Simulation summary

Calculations on Hg2Pb3SnS6 (P3m1) with PET-OMAD-S (machine-learned potential) yield a min. optical phonon freq. at Γ (imag. as negative) of -59.95 1/cm.